First-principles data

[BEEF-vdW] SrO2 [Cmcm]: energy relative to the C2/c phase = 46.24 meV/atom